Computed values

reaction Ru(acac)2(CO)2(g) + 2 Al(CH3)3(g) → Ru(s) + 2 Al(acac)(CH3)2(g) + CH3CCH(g) + HCHO(g) + 1/2 O2(g), acac: acetylacetonate; RPBE//rev-vdW-DF2 (remark: this method missed its lab check, putting depositions too far uphill); reaction energy from total electronic energies: 0.61 eV; Δ<sub>r</sub>G at 200 °C, p<sub>i</sub> = 1 bar for every gas: -0.32 eV; Δ<sub>r</sub>G at 300 °C, p<sub>i</sub> = 1 bar for every gas: -0.50 eV; Δ<sub>r</sub>G at 400 °C, p<sub>i</sub> = 1 bar for every gas: -0.68 eV
hydroxylated monoclinic HfO2(001), with 7.6 bridging OH per nm², then modified (OH replaced by F: 0.9 per nm²), recoil ejection of Hf from the surface, kick along the outward normal to Hf, 5 Hf-O and 1 Hf-F bonds to the surface, 1.75 Å below the highest atom, 1.06 nm² cell at 0 K; r²SCAN molecular dynamics (remark: not checked against measurements; may be off, as the trajectory didn't conserve energy well); estimated outward kinetic energy of the ejected HfFO(OH) after a recoil of 17.22 eV: 1.39 eV
bare InP(110), surface P atom (bonded to In, and to 3 O of the adsorbate; 0.5 Å above the adsorbate-free surface's top heavy atom) beside reacted RuO4 (split into O3Ru (on In and P) and O (on In and P)), coverage 0.68 per nm²; r²SCAN on r²SCAN+rVV10 geometries (remark: other products may be lower); ground-state Bader charge of P: 2.54 e; Bader charge on P in the core-hole state, including the charge of the hole: 2.33 e
monoclinic ZrO<sub>2</sub> (space group P2<sub>1</sub>/c, no. 14), F<sub>O</sub>-F<sub>i</sub> associate, charge +1, spin 1/2, on the O site with 3 Zr at a mean 2.09 Å, about C1 symmetry, nucleus: Zr with 7 O at 2.06 to 2.32 Å and 1 F at 2.18 Å, 2.24 Å from the atom with the most spin; PBEsol on HSE06 geometries; ⁹¹Zr quadrupole coupling constant C<sub>Q</sub>: -23.2 MHz; local spin population from Voronoi analysis: -0.004 electrons
β-Si3N4(0001) with 6.0 NH2 and 6.0 NH per nm², C atom (in a molecule with no bond to the surface; bonded to 2 H and 2 C) of intact adsorbed EtCOOH, coverage 0.67 per nm²; r²SCAN ΔSCF on r²SCAN+rVV10 geometries (remark: not checked against measurements); core-level C 1s binding-energy shift (relative to C bonded to 2 H and 2 C in gaseous EtCOOH): -1.86 eV; initial-state part of the C 1s shift (relative to C bonded to 2 H and 2 C in gaseous EtCOOH): -0.93 eV; final-state (screening) part of the C 1s shift (relative to C bonded to 2 H and 2 C in gaseous EtCOOH): -0.93 eV
amorphous Ga-Zn-O with Ga:Zn = 1:1, O atom (bonded to 2 Ga and 1 Zn; 3.16 Å from the defect) at interstitial H (charge -1; as H on metal; nearest metals Zn at 1.6 Å, Ga at 1.8 Å, Zn at 2.4 Å, Ga at 3.0 Å and Zn at 3.1 Å); LAK on r²SCAN geometries (remark: such values missed their lab check; a learned potential made the glass; usually not the lowest form at this charge); ¹⁷O quadrupolar coupling constant C_Q: 4.54 MHz
α-cristobalite SiO2(101) with 4.9 F per nm², etch step (*O)SiF3 + F(g) → *O• + SiF4(g) (F• breaking the last Si-O back bond, from the Si side; once the site has reacted with 2 HF), 1.63 nm² cell; rev-vdW-DF2//r²SCAN+rVV10 (remark: r2SCAN+rVV10 missed its lab check on barriers; a barrierless path may exist; semilocal DFT tends to lower or remove radicals' barriers); forward activation barrier starting from the adsorbed reactant: 0.02 eV; energy of the TS referenced to the separated reactants: -0.23 eV; energy barrier of the back reaction from the adsorbed products: 1.12 eV; overall activation barrier including product desorption (maximum energy increase from any state to a subsequent one): 0.32 eV
diamond-cubic Ge, Sb<sub>Ge</sub>-H<sub>i</sub> associate, at the measured lattice, charge 0, atom: Sb with 4 Ge at 2.62 to 3.03 Å, part of the defect; DFT-r2SCAN; ground-state Bader charge of Sb: 0.01 e
2H-MoTe<sub>2</sub> (space group P63/mmc) doped with 1.6×10²¹ cm⁻³ fluorine occupying 6.25% of the tellurium sites, bulk vdW solid, neutral dopant array, undoped-host lattice parameters from r2SCAN+rVV10, site point group 3m, SOC off; TASK on r²SCAN+rVV10 geometries (remark: not checked against measurements; another form is close in energy, and other methods may prefer it); E<sub>c</sub>(K) − E<sub>CBM</sub> in the undoped host: 0.027 eV; energy separation of the K valence valley below the VBM in the pristine host: 0.040 eV
amorphous In-Ga-Zn oxide (In:Ga:Zn = 3:2:1), Ga atom (bonded to 5 O; 3.72 Å from the defect) at interstitial H (charge +1; as a hydroxyl; nearest metals Ga at 2.5 Å, In at 2.6 Å, In at 2.8 Å, In at 3.1 Å and In at 3.3 Å); LAK on r²SCAN geometries (remark: such values missed their lab check; a learned potential made the glass); nuclear quadrupole coupling constant C_Q of ⁷¹Ga: 18.3 MHz
wurtzite-type ZnO(0001) with a hydroxyl coverage of 5.6 bridging OH per nm², reaction O-H* + O-ZnCl* → (O)2Zn* + HCl (later ligand exchange; following O-H* + ZnCl2 → O-ZnCl* + HCl; the grafted Zn is bonded to one O and one OH of the surface), simulation box cross-sectional area: 1.08 nm2; r²SCAN+rVV10 (remark: the polar slab has an unscreened field; the saddle may be that of another motion); calculated thin-slab band gap including surface states at the transition state: 1.45 eV
short-circuited W(110)/Pca2_1-Hf<sub>0.5</sub>Zr<sub>0.5</sub>O<sub>2</sub>(001)/W(110) heterostructure, abrupt single-domain model, ordered alloy of 8 cation layers, bcc W coherently strained to the film, cubic fluorite as the polarization reference, full La substitution of the terminal cations and 1/2 O vacancies per terminal cation at the top interface, polarized upward; PBEsol on r²SCAN+rVV10 geometries (remark: not checked against measurements); E<sub>z</sub> in the film (+z along the out-of-plane polarization): 0.6 MV/cm
Ta (space group Im-3m, no. 229), random substitution of tantalum by silver, mean over directions with stationary atoms, 12.0 defects for every 100 sites of the host lattice; LDA + Kubo-Greenwood on PBEsol geometries; residual (zero-temperature) resistivity: 56.1 uOhm cm; ratio of residual resistivity ρ<sub>0</sub> to defect content: 4.7 μΩ cm per % of sites
dissociation of adsorbed CH<sub>3</sub>CH(CH<sub>3</sub>)OH into adsorbed CH<sub>3</sub>CH(CH<sub>2</sub>)OH and H on the Ir(111) surface precovered with 1.9 MeCp ligands per nm², slab area 1.61 × 10⁻¹⁴ cm² per cell; optB88-vdW//rev-vdW-DF2 (remark: the same calculation in rev-vdW-DF2 missed its lab check on clean surfaces' barriers); forward activation barrier from the adsorbed reactant: 0.88 eV
Y replacing Hf in the TiN(001) / a-HfO<sub>2</sub> / TiN(001) stack with 5.2 O atoms per nm² in excess, 2.8 Å from the outermost atomic plane of the electrode at interface 1, coordinated by 1 N and 7 O, 8.6×10¹³ cm⁻²; DFT-PBEsol (remark: one site in one model); electron transfer to the electrode from the defect (QTAIM/Bader), number of electrons: -0.31; QTAIM atomic charge of Y: 2.17 e
V_O–H complex near the a-HfO<sub>2</sub>/a-Al<sub>2</sub>O<sub>3</sub> interface, 1.9 Å into the a-HfO<sub>2</sub> from interface 1; HISS (remark: one site in one model; a metastable level in HSE06; the same calculation in HSE06 missed its lab check); Fermi level above the amorphous HfO<sub>2</sub> VBM at which charge states +1 and 0 have equal formation energy: 5.02 eV; Fermi level above the amorphous HfO<sub>2</sub> VBM at which charge states 0 and -1 have equal formation energy: 4.88 eV